Formula; Symmetry; Case; Theory; Result
W2N3; Cm; (021) surface; r2SCAN; surface energy 2.52 J/m²
monoclinic BiMnO₃ (bismuth manganite); P2₁/c, monoclinic; -; r2SCAN+U; volume 12.3 Å³ per atom
monoclinic BaB₅O₇N; P2₁, monoclinic; -; an optimally tuned hybrid (PBE-based); "tuned share of exact exchange at short range 34.4 %; spread of the Wannier function that it's tuned on 0.82 Å²"
monoclinic YZrAsS₅; P2₁/c, monoclinic; no spin; r2SCAN+rVV10; formation energy -1.47 eV per atom
tetragonal Mn₂(CN₂)N; P4̄m2, tetragonal; -; r2SCAN+rVV10; formation energy -0.31 eV per atom
orthorhombic Sr₂₇Se₂₀S₆; Immm, orthorhombic; -; r2SCANh; computed band gap 0.37 eV
monoclinic NaAgFe₂S₄; P2₁, monoclinic; -; r2SCAN; formation energy -0.66 eV per atom
monoclinic Zr₃Se₇; C2/m, monoclinic; -; r2SCAN+rVV10; magnetic moment 0.00 μB per atom
orthorhombic SrLa₂CoO₆; Pna2₁, orthorhombic; -; r2SCAN+U; volume 16.0 Å³ per atom
Mo2FeRu2Si; P-6m2; -; r2SCAN; "density 9.45 g/cm³; energy above competing phases 368 meV/atom; cohesive energy 5.47 eV/atom; states at Fermi level 0.80 per eV per atom"
trigonal ScGa₄N₅; P3m1, trigonal; -; r2SCAN; formation energy -0.93 eV per atom
monoclinic FeIn₂SiSe₆; C2/c, monoclinic; -; r2SCAN+rVV10; "largest atomic moment 3.32 μB; magnetisation 0.00 T; lead of parallel spins over the best other order -9 meV per magnetic atom"